First-principles data

Calculations on Al4Pt2MoNb (Pmm2, no. 25) with r2SCAN+SOC yield a density of states within about 0.4 eV of the Fermi level of 0.601 states/eV per atom. Calculations on Co7Hf4Ge6 (Im-3m, no. 229) with WC yield a density of states within about 0.4 eV of the Fermi level of 0.517 states/eV per atom.